According to r2SCAN on r2SCAN+rVV10 geometries, a Cl atom (bonded to Nb; Cl-Nb 2.32 Å; one of 2 alike) of intact adsorbed NbCl5 on hydroxylated (1̄11) surface of monoclinic HfO₂ with 2.3 terminal and 2.3 bridging OH groups per nm² (0.76 nm⁻² coverage) (remark: a bond of the surface opens) has a ground-state partial charge on Cl from Bader analysis of -0.50 e, a net Bader charge of the core-ionized chlorine atom, core-hole charge included of 0.09 e, a number of electrons gained by the adsorbate on core-hole formation from Bader analysis, which overestimates the charge transfer of 0.19 and a difference between the highest and lowest initial-state Cl 2p3/2 shifts of like atoms of 0.19 eV.
At the rev-vdW-DF2 level, the elementary step AlI* → Al* + I* on the Al-terminated (100) surface of NiAl (remark: this method puts whole depositions too far uphill) shows a Δ_rE for separately adsorbed species of -0.48 eV.
According to ωB97X-D3(BJ), the gas-phase ligand-exchange TS for Nb(C₂H₅)F₄ + Zn(C₂H₅)₂ → Nb(C₂H₅)₂F₃ + Zn(C₂H₅)F (reaction path with spin multiplicity 1) has an imaginary-mode wavenumber (magnitude) of 52 1/cm and a sum of Hirshfeld atomic charges Σq over the fragment from reactant 1 of -0.13 e.
At the ωB97M-V/SMD//B3LYP-D4 level, the reaction Br₂ + SiH(OSiH₃)₃ → HBr + SiBr(OSiH₃)₃ in aqueous solution (un-ionized molecules at 1 M in pure water, without explicit solvation) (remark: checked against only a few measurements) shows a ΔG_rxn at 25 °C of -196.6 kJ mol⁻¹ and a ΔE_rxn (electronic) of -197.8 kJ mol⁻¹.
At the DD-RSH-CAM + a hydrogenic model with r2SCAN's band mass level, a Hf-for-Pb substitution (Hf_Pb) in rock-salt PbS (remark: spin-orbit coupling matters here, and is left out; less sure for a partly filled d or f shell; this method missed its lab check) shows a (2+/1+) defect level above the top of the valence band of 0.59 eV, a (2+/1+) defect level below the bottom of the conduction band of 0.00 eV, a (1+/0) defect level above the top of the valence band of 0.59 eV and a (1+/0) defect level below the bottom of the conduction band of 0.00 eV.
According to r2SCAN+rVV10, the etch step *Al + *NH2 + HF(g) → *Al-F + NH3(g) (HF turning NH2 into NH3; once the site has reacted with 1 HF) on AlN(101̄0) with coadsorbed OH (one on each surface Al) and H (one on each surface N) (0.93 nm² surface cell) (remark: the surface is metastable, as it has a lower form) has a Δμ_⊥ per cell (outward positive, post-step minus pre-step surface, any gas product gone) of -0.11 e Å.
At the LAK on r2SCAN geometries level, an O atom (bonded to 2 In and 2 Zn; 2.84 Å from the defect) at an O vacancy holding one H (charge -1; as H on metal; the missing O was bonded to 1 Ga and 3 Zn; nearest metals Ga at 1.8 Å, Zn at 1.9 Å, Zn at 2.5 Å, Zn at 2.9 Å and Zn at 3.3 Å) in amorphous oxide with a metal composition of In:Ga:Zn = 2:1:3 (remark: such values missed their lab check; a learned potential made the glass; it may ionize in a larger cell; metals trap two of the electrons, and in HSE06 such forms are almost never as stable as charge +1) shows a ¹⁷O C_Q of -2.24 MHz.
At the DFT (r2SCAN) level, a Ga vacancy near the SiO₂ interface on both polar faces of Al₀.₂₅Ga₀.₇₅N (3.9 Å into the Al₀.₂₅Ga₀.₇₅N from interface 2 (N-face (0001̄) Al₀.₂₅Ga₀.₇₅N against SiO₂), site bonded to 4 N) (remark: one site in one model; one charge is only metastable; the defect moves or rebonds away from this site; includes a wider rearrangement of the stack; not converged with the cell's size; the same calculation in HSE06 missed its lab check) shows a defect transition level (+4/+3) above E_V of Al₀.₂₅Ga₀.₇₅N of -0.16 eV.
According to DFT (r2SCAN), a Ga atom (bonded to 5 O at 1.88 to 2.05 Å) in amorphous In-Ga oxide (In:Ga = 1:5) (defect-free, quenched sample 4) (remark: such values missed their lab check; a learned potential made the glass) has a ⁷¹Ga C_Q of -18.2 MHz and an EFG asymmetry parameter η of 0.18.
According to rev-vdW-DF2//r2SCAN+rVV10, GeH4 adsorbed on fluorinated rutile TiO2(110), with 5.2 terminal F and 5.2 bridging F per nm² (coverage 0.87 per nm², reacted: split into GeH2F2 (with F2 from the surface, unbound) and H2 (unbound), 2 Ge-H bonds opened and 1 H-H bond formed) (remark: not checked against measurements; electrons probably enter the slab's conduction band, so it's sensitive to the cell and method; depends on the slab's thickness; the surface is metastable, as it has a lower form; other products may be lower) has an adsorption energy of the reacted state relative to the gas-phase molecule (negative if exothermic) of -1.08 eV.
According to PBEsol on HSE06 geometries, Hf on Si's site next to Mg on Si's site in β-Si3N4 (P63/m) (charge -1, spin 1/2, about Cs symmetry, nucleus: Mg with 4 N at 1.90 to 2.01 Å, part of the defect, 2.01 Å from the atom with the most spin) has an atomic spin population (Voronoi partitioning) of -0.001 electrons.
According to DFT (r2SCAN), C_O in the TiN(111)–m-HfO₂(001)–TiN(111) capacitor stack (interface #1, 1.4 Å from the electrode's outermost atomic layer, first shell of 2 Hf and 1 Ti, 6.3×10¹³/cm²) (remark: one site in one model; the defect moves or rebonds away from this site; only its sign was checked against measurements) has a change in electron barrier height, ΔΦ_B,n (positive = higher EWF) of -0.03 eV.
At the HISS level, an O vacancy with added H and F near the interface of orthorhombic Hf0.5Zr0.5O2(100) on amorphous SiO2 (0.7 Å into the orthorhombic Hf0.5Zr0.5O2 from interface 1) (remark: one site in one model; a metastable level in HSE06; its depth differs with its charge; the same calculation in HSE06 missed its lab check) shows a trap level E_t(+1/0) referenced to E_V of orthorhombic Hf₀.₅Zr₀.₅O₂ of 3.90 eV and a trap level E_t(0/-1) referenced to E_V of orthorhombic Hf₀.₅Zr₀.₅O₂ of 5.90 eV.
At the ωB97M-V//ωB97X-D3(BJ) level, the vapor-phase ligand metathesis of Al(CH₃)₂Cl with SiCl(CH₃)₃ giving Al(CH₃)Cl₂ and Si(CH₃)₄ shows a ratio of the Eckart tunneling-corrected to the uncorrected rate constant for the highest TS at 100 °C of 1, a ratio of the Eckart tunneling-corrected to the uncorrected rate constant for the highest TS at 200 °C of 1, a ratio of the Eckart tunneling-corrected to the uncorrected rate constant for the highest TS at 300 °C of 1 and a ratio of the Eckart tunneling-corrected to the uncorrected rate constant for the highest TS at 400 °C of 1.
According to DFT (r2SCAN), a Ga atom (bonded to 5 O; 3.92 Å from the defect) (the higher in shift of 2 such) at an O vacancy holding one H (charge +1; as H on metal; the missing O was bonded to 3 In and 1 Ga; nearest metals Ga at 1.9 Å, In at 2.1 Å, In at 2.3 Å, In at 2.7 Å and In at 3.6 Å) in amorphous InGaO_x (In/Ga = 1/2) (remark: not checked against measurements; a learned potential made the glass; without the cell's charged background, about 0.2 eV higher per unit of positive charge; with the core hole its sign may differ) has an initial-state chemical shift of the Ga 1s binding energy from its mean in the defect-free film of 0.20 eV and a change in the atom's initial-state Ga 1s binding energy on introducing the defect of 0.09 eV.
At the r2SCAN-D4//ωB97X-D3(BJ) level, the protolytic elimination of CH₄ from In(CH₃O)(CH₃)₂ + CH₃OH to form In(CH₃O)₂(CH₃) in the gas phase shows a ΔH of reaction at 298 K of -51.9 kJ mol⁻¹.
At the RPBE//r2SCAN+rVV10 level, the reaction CoCp2 → Co(C5H5)* + C5H5* (dissociative adsorption) on bare W(110) (1.13 nm² cell) (remark: r2SCAN+rVV10 missed its lab check on barriers; a higher saddle may lie on the way; the saddle covers only a later part of the step; the saddle covers only part of the step) shows a reverse barrier height E_b,rev of 2.38 eV.
According to rev-vdW-DF2, the band of the bend of OH bonded to Ta (one mode per cell) at the reacting site after the step Ta-O-H* + HfCl4 → Ta-O-HfCl3* + HCl (earlier: TaCl5 binds at O-H and loses Cl as HCl, then H2O replaces the grafted group's Cl with OH, releasing HCl (four times)) on (101)-oriented alpha-cristobalite SiO₂ with 4.9 Q3 Si-OH surface sites per nm² (cell area 1.6 nm²) (remark: not checked against measurements; the product may have lower forms) has an integrated IR absorption intensity per cell, polarised along the surface normal of 39 km/mol.
At the r2SCAN+rVV10 on rescaled r2SCAN geometries level, interstitial F (Fᵢ) in Ta₄N₅ (I4/m) (energetically preferred site, F with 6 N and 3 Ta neighbors, referenced to F₂ gas) (remark: not checked against measurements) shows a dissolution energy neglecting zero-point vibrations of -0.13 eV and a solution energy including r2SCAN zero-point energy of -0.09 eV.
According to DFT (r2SCAN), an O atom (of a hydroxyl; neighbours Zn at 2.01 Å (which has 4 O), In at 2.24 Å (4 O); H at 0.980 Å; 0.98 Å from the defect) at interstitial H (charge -1; as a hydroxyl; nearest metals Zn at 2.5 Å, Zn at 2.6 Å, In at 2.7 Å, In at 2.8 Å and In at 3.1 Å) in amorphous In-Ga-Zn oxide (In:Ga:Zn = 1:3:6) (remark: such values missed their lab check; a learned potential made the glass; metals trap two of the electrons, and in HSE06 such forms are almost never as stable as charge +1) has a ¹⁷O C_Q of -4.91 MHz and an EFG asymmetry parameter η of 0.84.
At the r2SCAN+rVV10 with HSE06 band edges level, interstitial Cl (Clᵢ) in rock-salt PbSe (at the chemical-potential limit giving the lowest formation energy, Δμ(Cl) = -1.52 eV (elemental reference)) (remark: a lower state may be missing; not checked against measurements) shows a formation energy E_f of the defect with charge -1 for a Fermi level at the top of the valence band of 2.53 eV and a formation energy for E_F in the middle of the band gap of 2.17 eV.
According to HSE06 on r2SCAN geometries, an O atom (bonded to 3 In at 2.13 to 2.17 Å) in amorphous In-Zn oxide (In:Zn = 2:1) (defect-free, quenched sample 5) (remark: such values missed their lab check; a learned potential made the glass) has a ¹⁷O C_Q of 4.79 MHz.
At the HISS level, an O vacancy holding one H in amorphous In-W oxide (In:W = 5:1) (remark: a learned potential made the glass; not checked against measurements; in r2SCAN it would probably ionise first at some sites) shows a standard deviation over sites of the lowest single-hop barrier, charge +1, from H on metal to a hydroxyl of 0.32 eV and a σ(E_a,min) over sites for a single metal-to-metal H hop, q = +1 of 0.80 eV.
At the LDA on r2SCAN+rVV10 geometries level, a substrate-free Hf₀.₅Zr₀.₅O₂ film with a thickness of 6 cation layers, cut parallel to the (010) plane of the polar Pca21 crystal (polar axis c, Hf and Zr in alternate planes, 2×1 cell, bare, doped with 1 Ge for Hf per 53 Å² cell, dopants in the outermost cation layer) (remark: not checked against measurements) shows an energy of solution of germanium from rutile GeO₂, forming monoclinic HfO₂ of -0.240 eV per Ge and a doping-induced change in the vacuum level difference (dopant-side surface minus opposite surface) of -0.23 eV.
At the HSE06 on r2SCAN geometries level, an interstitial Ir in organosilicate glass (SiCOH) with a methyl-to-Si ratio of 1 (charge state q = 0, arithmetic mean over cells) (remark: not checked against measurements; the glass is a bond-switching model; a saddle is unconfirmed) shows an E_m for migration 10 Å away from the lowest-energy site of 2.36 eV.
According to r2SCAN+rVV10 on rescaled r2SCAN geometries, Cl trapped at a vacancy of Ti in AlTi₂C (P6₃/mmc) (Cl with 3 Ti neighbors, one Al vacates its site to form the antisite Al_Ti, incl. vacancy formation, μ_Cl from the HCl/H₂ couple, μ_Ti from pure Ti) (remark: not checked against measurements) has a dissolution energy neglecting zero-point vibrations of 2.45 eV and a solution energy including r2SCAN zero-point energy of 2.43 eV.
According to binary-encounter-Bethe (BEB) theory on G0W0 levels//ωB97X-D3(BJ), gaseous ZnMe(OtBu) (name: (tert-butoxo)(methyl)zinc) (remark: not checked against measurements) has a total ionisation cross section σ_ion for 10 eV electrons of 0.0751 Å², a total ionisation cross section σ_ion for 12 eV electrons of 0.565 Å², a total ionisation cross section σ_ion for 15 eV electrons of 2.33 Å², a total ionisation cross section σ_ion for 20 eV electrons of 6.47 Å², a total ionisation cross section σ_ion for 30 eV electrons of 12.6 Å² and a total ionisation cross section σ_ion for 50 eV electrons of 17.9 Å².
According to DFT (PBEsol), the band of the Ti-Cl stretch of Cl bonded to Ti (one mode per cell) at the reacting site after the step TiCl4 → TiCl3* + Cl* on Ru(0001) covered by a quarter monolayer of hcp-hollow O in a (2×2) structure (cell area 1.0 nm²) (remark: the product may have lower forms) has an average interatomic distance in the bonds that stretch of 2.207 Å.
At the rev-vdW-DF2 level, an ordered monolayer of the phosphonic acid C12H27O3P (R-PO(OH)2 → RPO3* + H2, R = dodecyl) on bare Ag(111) (remark: not checked against measurements; a small difference, which magnifies errors) shows a differential reaction energy per molecule from 3.47 to 3.97 molecules/nm² (negative = favorable) of 0.6 eV and a differential reaction energy per molecule from 3.97 to 4.63 molecules/nm² (negative = favorable) of 0.3 eV.
At the harmonic transition-state theory on rev-vdW-DF2 level, the reaction Ni(iPr-dad)2* → Ni(CH3CH(CH3)NCHCHNC(CH3)CH3)(iPr-dad)* + H* on Ni/Si-terminated NiSi(111) precovered with 1.3 N(CH3)2 per nm² (1.54 nm² cell, iPr-dad: 1,4-diisopropyl-1,4-diazabutadiene) (remark: this method missed its lab check on clean surfaces' barriers; may be too fast, as any rise to the separated fragments isn't counted) shows a log10(k_f/s⁻¹) at 200 °C of 5.3, a log10(k_f/s⁻¹) at 300 °C of 6.6 and a log10(k_f/s⁻¹) at 400 °C of 7.6.
At the RPBE level, Br-doped Cu Σ5 (310)[001] symmetric tilt grain boundary (fcc) (areal solute density 1/0.81 nm⁻²) (remark: only its sign in r2SCAN was checked against measurements) shows a change in Griffith work of interfacial separation per solute atom (Rice-Wang, negative if embrittling), solute kept at the site where cleavage finds it of -2.87 eV.
According to PBEsol on rescaled r2SCAN geometries, a free-standing 0.59 nm thick (001) film of TaAs (I4₁md) (thickness: 4 atomic layers, termination: asymmetric (Ta on top), top-side adsorbate: ordered H at 8.4 atoms/nm², temperature: 300 K, transport axis: in-plane <100> with the higher conductance) (remark: not checked against measurements; functionals differ widely on its moments) has a ballistic conductance per unit width of 4.76 G₀/nm, a ballistic conductance per unit area of 0.633 ×10¹⁵ S/m², a conductance per unit cross section relative to bulk in the ballistic limit of 15.6, a conductivity normalised by its bulk value at the same constant τ of 9.74, a relative contribution of the higher-conductance spin channel to the ballistic conductance of 52 % and a ballistic conductance relative to the clean film along the same crystal direction of 0.990.